[r²SCAN on HSE06 geometries] ferroelectric orthorhombic hafnium(IV) oxide, H–Ti defect pair (Hᵢ–Ti_{Hf}), charge 0, spin 1/2, about C1 symmetry, nucleus: O with 1 Ti at 2.08 Å and 3 Hf at 2.12 to 2.22 Å, 2.08 Å from the atom with the most spin (remark: the electron may be partly the host's own; in a test radical the isotropic part was over 25% off the all-electron value): ¹⁷O isotropic hyperfine coupling constant = 0.75 MHz, ¹⁷O anisotropic HFCC A_aniso (A∥ = A_iso + 2A_aniso) = -2.47 MHz
[PBEsol on HSE06 geometries] α-aluminum(III) oxide (R3̄c), La–Ga defect pair (La_{Al}–Ga_{Al}), charge +2, spin 1, about C1 symmetry, nucleus: O with 4 Al at 1.87 to 2.24 Å and 1 O at 2.11 Å, 7.3 Å from the atom with the most spin: ¹⁷O isotropic hyperfine coupling constant = -15.8 MHz, ¹⁷O anisotropic HFCC A_aniso (A∥ = A_iso + 2A_aniso) = -33.9 MHz, ¹⁷O quadrupolar coupling constant CQ = -6.16 MHz, net unpaired spin inside the atomic Voronoi polyhedron = 0.422 electrons
[r²SCAN on HSE06 geometries] baddeleyite (zirconium(IV) oxide), O–Hf defect pair (Oᵢ–Hf_{Zr}), charge +1, spin 1/2, about C1 symmetry, nucleus: O with 1 O at 1.37 Å, 2 Zr at 2.19 to 2.58 Å and 1 Hf at 2.81 Å, part of the defect and with the most spin (remark: this charge is never the stable one; in a test radical the isotropic part was over 25% off the all-electron value): ¹⁷O isotropic hyperfine coupling constant = -68.2 MHz, ¹⁷O anisotropic HFCC A_aniso (A∥ = A_iso + 2A_aniso) = -93.8 MHz